First-principles data

Within r2SCAN meta-GGA, In1 Mg1 Pt1 (I4mm) is found to have an ab-plane ρ × λ of 12.07 10⁻¹⁶ Ω m² and a ρλ along the c-axis of 15.19 10⁻¹⁶ Ω m². Ga1 Si1 Sr1 (I4₁md) was studied in DFT (PBEsol), where its ab-plane ρ × λ equals 16.99 10⁻¹⁶ Ω m², its ρλ along the c-axis equals 18.74 10⁻¹⁶ Ω m², its νH equals 0.198, its polycrystalline P-wave velocity equals 5.027 km s⁻¹, its speed of sound (shear waves, polycrystal) equals 3.086 km s⁻¹ and its Debye temperature from elastic constants equals 357.2 K. Within DFT (PBEsol), TiIrCu (I4mm) (on the lattice of TiNiCu) is found to have an ab-plane ρ × λ of 27.04 10⁻¹⁶ Ω m² and a ρλ along the c-axis of 68.26 10⁻¹⁶ Ω m². Within r2SCAN meta-GGA, Al1 Rh1 W2 (I4/mmm) is found to have an ab-plane ρ × λ of 7.515 10⁻¹⁶ Ω m² and a ρλ along the c-axis of 11.34 10⁻¹⁶ Ω m². Ni1 Ta1 (P4/mmm) was studied in WC, where its ab-plane ρ × λ equals 5.546 10⁻¹⁶ Ω m² and its ρλ along the c-axis equals 6.434 10⁻¹⁶ Ω m². Within DFT (PBEsol), Al1 Rh3 Y2 (R3̄m) is found to have an ab-plane ρ × λ of 21.54 10⁻¹⁶ Ω m², a ρλ along the c-axis of 10.46 10⁻¹⁶ Ω m², a νH of 0.335, a polycrystalline P-wave velocity of 5.097 km s⁻¹, a speed of sound (shear waves, polycrystal) of 2.539 km s⁻¹ and a Debye temperature from elastic constants of 327.5 K. Pt3 Zn1 (P4/mmm) was studied in r2SCAN meta-GGA, where its ab-plane ρ × λ equals 6.063 10⁻¹⁶ Ω m² and its ρλ along the c-axis equals 12.62 10⁻¹⁶ Ω m². Within DFT (PBEsol), Al1 C2 Ti1 (P3m1) (on the lattice of WAlC2) (remark: doubtful: two programs disagree under PBEsol) is found to have an ab-plane ρ × λ of 16.29 10⁻¹⁶ Ω m² and a ρλ along the c-axis of 10.43 10⁻¹⁶ Ω m². Within DFT (PBEsol), Zr2TaRh (P4/mmm) (on the lattice of Ti2TaRh) is found to have an ab-plane ρ × λ of 6.738 10⁻¹⁶ Ω m² and a ρλ along the c-axis of 10.13 10⁻¹⁶ Ω m². Ir1 Mo1 (P6̄m2) was studied in optB88-vdW, where its ab-plane ρ × λ equals 5.861 10⁻¹⁶ Ω m² and its ρλ along the c-axis equals 5.595 10⁻¹⁶ Ω m². hexagonal molybdenum monophosphide was studied in TPSS, where its ab-plane ρ × λ equals 12.79 10⁻¹⁶ Ω m² and its ρλ along the c-axis equals 9.180 10⁻¹⁶ Ω m². N1 Sc2 (R3̄m) was studied in r2SCAN meta-GGA, where its ab-plane ρ × λ equals 9.642 10⁻¹⁶ Ω m² and its ρλ along the c-axis equals 40.70 10⁻¹⁶ Ω m².